Simulation summary

Hf3AlN [Cmcm] | r2SCAN+rVV10 | ω_p,mid/ω_p,max (principal values): 0.59 | flat-surface absorptance averaged over the solar spectrum: 48 % | luminous transmittance in daylight (10 nm film): 26 % | −ε′/ε″ (633 nm): 0.00 | R at 633 nm: 49 % | ΔR between polarizations at 633 nm: 8 points